First-principles data

[r2SCAN+rVV10] wurtzite CoO(0001) with 5.7 bridging OH per nm² (a model of cobalt's native oxide), carrying the product of MoCl5 → MoCl4* + Cl*, H2 adsorbed, 1.40 nm² cell (remark: the precursor's own reaction is doubtful): adsorption-induced dipole moment per cell, positive if its positive end points away from the surface = 0.01 e Å, shift in the adsorption energy due to zero-point vibrations = 0.12 eV, harmonic ΔS of adsorption at 250 °C and 1 bar = -105 J/(mol K)
[r2SCAN+rVV10] clean W(110) surface, HCOOH adsorbed, in-plane cell area 1.13 nm²: adsorption-induced dipole moment per cell, positive if its positive end points away from the surface = 0.33 e Å, adsorbate-induced work function shift = -0.55 eV, shift in the adsorption energy due to zero-point vibrations = 0.01 eV, harmonic ΔS of adsorption at 250 °C and 1 bar = -192 J/(mol K)
[r2SCAN+rVV10] amorphous HfO2 with 6.7×10¹⁴ OH/cm², (2,4-dimethylpentadienyl)(ethylcyclopentadienyl)ruthenium adsorbed, in-plane cell area 1.19 nm² (remark: one patch of a glass that a learned potential made): adsorption-induced dipole moment per cell, positive if its positive end points away from the surface = 0.26 e Å, shift in the adsorption energy due to zero-point vibrations = 0.04 eV, harmonic ΔS of adsorption at 250 °C and 1 bar = -193 J/(mol K)
[r2SCAN+rVV10] SiOCH model surface of methylated a-SiO2 (2.8 Si-CH3/nm², 1.4 OH/nm²), TaCl5 adsorbed, in-plane cell area 1.45 nm² (remark: one patch of a glass that a learned potential made; the slab may have a lower form): adsorption-induced dipole moment per cell, positive if its positive end points away from the surface = -0.48 e Å, shift in the adsorption energy due to zero-point vibrations = 0.03 eV, harmonic ΔS of adsorption at 250 °C and 1 bar = -186 J/(mol K)
[r2SCAN+rVV10] amorphous Si3N4 with 4.3 NH2 and 4.3 NH per nm², (3-aminopropyl)triethoxysilane adsorbed, 1.16 nm² cell (remark: crowded by its periodic images; one patch of a glass that a learned potential made; the slab has a lower form): adsorption-induced dipole moment per cell, positive if its positive end points away from the surface = 0.42 e Å, shift in the adsorption energy due to zero-point vibrations = 0.10 eV, harmonic ΔS of adsorption at 250 °C and 1 bar = -243 J/(mol K)
[r2SCAN+rVV10] clean Cu(111) surface, NH3 adsorbed on a full inhibitor layer of acetic acid (bound by AcOH → C2H3O2* + ½ H2; 6.7 per nm²), in-plane cell area 1.48 nm² (remark: includes a rearrangement of the surface): adsorption-induced dipole moment per cell, positive if its positive end points away from the surface = 0.15 e Å, adsorbate-induced work function shift = -0.18 eV, shift in the adsorption energy due to zero-point vibrations = 0.16 eV, harmonic ΔS of adsorption at 250 °C and 1 bar = -165 J/(mol K)
[r2SCAN+rVV10] clean Mo(110) surface, H2 adsorbed on a full inhibitor layer of ethanol (bound by EtOH → C2H5O* + ½ H2; 5.9 per nm²), in-plane cell area 1.54 nm² (remark: the reference surface relaxed to a lower form): adsorption-induced dipole moment per cell, positive if its positive end points away from the surface = -0.01 e Å, adsorbate-induced work function shift = 0.01 eV, shift in the adsorption energy due to zero-point vibrations = 0.03 eV, harmonic ΔS of adsorption at 250 °C and 1 bar = -51 J/(mol K)
[r2SCAN+rVV10] dimerized Si(100)-(2×1) surface saturated with one Cl atom per dimer atom, (tert-butyl)phosphine adsorbed, in-plane cell area 1.18 nm²: adsorption-induced dipole moment per cell, positive if its positive end points away from the surface = 0.15 e Å, shift in the adsorption energy due to zero-point vibrations = 0.01 eV, harmonic ΔS of adsorption at 250 °C and 1 bar = -148 J/(mol K)